First-principles data

TaNbCN in P3m1, (11-20)-oriented surface, 9.0-Å-thick slab by r2SCAN → density of electronic states g(E) within roughly 0.2 eV on either side of the Fermi level 0.522 states/eV per atom
RuAl, (110) thin film, ~12 Å thick, outermost Al replaced by Ti by r2SCAN → density of electronic states g(E) within roughly 0.2 eV on either side of the Fermi level 0.585 states/eV per atom
ordered BaGe0.5Si0.5, (010) thin film, film thickness ~8 Å, plane indexed on the ordered lattice, Pb replacing the outermost Si atoms by PBE+D3(BJ) → density of electronic states g(E) within roughly 0.2 eV on either side of the Fermi level 0.920 states/eV per atom
RuCuAl4 in R-3m, (11-20)-oriented surface, 4.1-Å-thick slab by PBEsol → density of electronic states g(E) within roughly 0.2 eV on either side of the Fermi level 0.770 states/eV per atom
SnCuO2 in P4mm, 2D sheet, 1L by LDA (remark: doubtful) → density of electronic states g(E) within roughly 0.2 eV on either side of the Fermi level 0.251 states/eV per atom
W2Mo in Fmmm, (001) surface, 13.5 Å film by PBEsol → density of electronic states g(E) within roughly 0.2 eV on either side of the Fermi level 0.639 states/eV per atom
TaNb2C3 in Immm, (010)-oriented surface, 6.7-Å-thick slab by r2SCAN → density of electronic states g(E) within roughly 0.2 eV on either side of the Fermi level 0.374 states/eV per atom
BaTaS3, (10-10) thin film, ~12 Å thick, outermost S replaced by Te by r2SCAN (remark: doubtful) → density of electronic states g(E) within roughly 0.2 eV on either side of the Fermi level 0.211 states/eV per atom
γ-TiAl, (110)-oriented surface, 12.0-Å-thick slab by PBEsol → density of electronic states g(E) within roughly 0.2 eV on either side of the Fermi level 0.949 states/eV per atom
Ti2NbN3 in I4/mmm, (001)-oriented surface, 19.4-Å-thick slab by PBEsol → density of electronic states g(E) within roughly 0.2 eV on either side of the Fermi level 0.440 states/eV per atom
ZrVC2 in P4/mmm, (110)-oriented surface, 8.9-Å-thick slab by PBE → density of electronic states g(E) within roughly 0.2 eV on either side of the Fermi level 0.363 states/eV per atom
tetragonal BaFe2As2, (101)-oriented surface, 7.6-Å-thick slab by r2SCAN (remark: doubtful) → density of electronic states g(E) within roughly 0.2 eV on either side of the Fermi level 0.916 states/eV per atom